Simulation summary

Calculations on an N atom (in C8H25HfN4; bonded to H, 2 C and Hf; donating an H bond to O) of reacted Hf(NMe2)4 (turned into C8H25HfN4 (with H from the slab, on O)) on (0001)-oriented β-Si3N4 with surface concentrations of 6.0 × 10¹⁴ OH/cm² and 6.0 × 10¹⁴ NH/cm² (θ = 0.67 nm⁻²) with r2SCAN ΔSCF on r2SCAN+rVV10 geometries (remark: not checked against measurements; the surface is metastable, as it has a lower form; other products may be lower) yield a N 1s ΔBE (ref.: N bound to 2 C and 1 Hf in gaseous Hf[N(CH3)2]4) of 2.79 eV, an initial-state component of the N 1s XPS chemical shift with respect to N bonded to 2 C and Hf in gaseous tetrakis(dimethylamido)hafnium of 3.09 eV and a final-state relaxation part of the N 1s chemical shift relative to N bonded to 2 C and one Hf in an isolated Hf(NMe2)4 molecule of -0.30 eV.
Calculations on an N atom (in a molecule with no bond to the surface; bonded to 3 C; accepting an H bond from O) of intact adsorbed NMe3 on α-cristobalite SiO2(101) with 4.9 single silanols per nm² (coverage 0.61 per nm²) with r2SCAN ΔSCF on r2SCAN+rVV10 geometries (remark: not checked against measurements) yield a core-level N 1s binding-energy shift (relative to N bonded to 3 C in gaseous NMe3) of 0.86 eV, an initial-state part of the N 1s shift (relative to N bonded to 3 C in gaseous NMe3) of 1.71 eV and a final-state (screening) part of the N 1s shift (relative to N bonded to 3 C in gaseous NMe3) of -0.85 eV.
With HSE06 ΔSCF on r2SCAN geometries, we obtain for Re substituting for Al (ReAl) in AlN (charge 0, atom: N with 4 Al at 1.91 to 1.95 Å and 1 Re at 2.58 Å, 2.6 Å from the defect) (remark: such values missed their lab check) a ΔEB(N 1s) relative to the perfect crystal of 0.47 eV.
Calculations on an N atom (bonded to 2 C and Si, and to Hf of the surface) of intact adsorbed SiMe2(NMe2)2 on am-HfO2 with a surface OH concentration of 6.7 per nm² (θ = 0.84 nm⁻²) with HSE06 ΔSCF on r2SCAN+rVV10 geometries (remark: not checked against measurements; one small patch, and a learned potential made the glass) yield a nitrogen 1s core-level shift (CLS) vs. the N atom with 2 C and one Si as nearest neighbours in the free SiMe2(NMe2)2 molecule of -0.30 eV.
With r2SCAN ΔSCF on r2SCAN+rVV10 geometries, we obtain for an N atom (in C8H20N2Si; bonded to H, C and Si, and to Ru of the surface) of reacted SiH2(NHtBu)2 (split into C8H21N2Si (on Ru) and H (on Ru)) on bare Ru(0001) (coverage 0.63 per nm²) (remark: not checked against measurements; other products may be lower) a core-level N 1s binding-energy shift (relative to N bonded to H, C and Si in gaseous SiH2(NHtBu)2, after adding the adsorbate-free surface's work function) of -0.05 eV, an initial-state part of the N 1s shift (relative to N bonded to H, C and Si in gaseous SiH2(NHtBu)2, after adding the adsorbate-free surface's work function) of 2.64 eV and a final-state (screening) part of the N 1s shift (relative to N bonded to H, C and Si in gaseous SiH2(NHtBu)2, after adding the adsorbate-free surface's work function) of -2.69 eV.
With HSE06 ΔSCF, we obtain for an N atom (bonded to 3 Si at 1.70 to 1.79 Å; 3.3 Å from the defect's centre; 3.7 Å into the amorphous Si3N4 from the interface) at an N vacancy (charge 0; spin moment 1 μB; 5.8 Å into the amorphous Si3N4 from the interface) in a stack of SiO2 on Si3N4 (remark: atoms' shifts narrowly missed their lab check; one small model of the interface; the mean of any spin-split line; atoms move off their sites) a ΔEB(N 1s) relative to the same atom in the defect-free system of -0.27 eV.
With HSE06 ΔSCF, we obtain for an N atom (bonded to 2 Si at 1.74 to 1.78 Å and 1 Ga at 1.83 Å; 3.0 Å from the defect's centre; 1.1 Å into the amorphous Si3N4 from the interface at the Ga face (0001) of GaN) at an N vacancy (charge +3; 1.4 Å into the GaN from the interface at the Ga face (0001) of GaN) in a stack of Si3N4/GaN system (polar GaN orientations) (remark: atoms' shifts narrowly missed their lab check; one small model of the interface) a ΔEB(N 1s) relative to the same atom in the defect-free system of 1.64 eV.
With RPBE ΔSCF on r2SCAN+rVV10 geometries, we obtain for an N atom (bonded to O and N, and to 2 Mo of the surface) of intact adsorbed N2O on Mo(110), with half a layer of O in threefold hollows (2×1) (coverage 0.89 per nm²) (remark: not checked against measurements; at best metastable, as a reacted form is lower) a core-level N 1s binding-energy shift (relative to N bonded to N and O in gaseous N2O, after adding the adsorbate-free surface's work function) of -6.80 eV.
With PBEsol ΔSCF on r2SCAN+rVV10 geometries, we obtain for an N atom (bonded to 2 C, and to Si of the surface) of intact adsorbed imidazole on Si(100)-(2×1), with one Cl on each dimer atom (coverage 0.85 per nm²) (remark: not checked against measurements; a bond of the surface opens) a core-level N 1s binding-energy shift (relative to N bonded to 2 C in gaseous imidazole) of 1.81 eV.
Calculations on the Mg-F pair (Mg_Ga–F_i) in GaN (charge -2, atom: N with 3 Ga at 1.87 to 1.94 Å and 1 Mg at 2.11 Å, 2.1 Å from the defect) with r2SCAN ΔSCF (remark: such values missed their lab check) yield a ΔEB(N 1s) relative to the perfect crystal of -1.80 eV, an initial-state N 1s binding-energy shift with respect to the pristine crystal of -1.96 eV and a screening contribution to the N 1s binding-energy shift with respect to the pristine crystal of 0.16 eV.